DFT results

Rb2CdZrO4 [I-4], on the lattice of K2CdZrO4 / HSE (remark: doubtful: it relaxed to a cell whose proportions differ from the given one's by over 8%) / lowest optical phonon frequency at Γ (imaginary shown as negative): 74.87 cm-1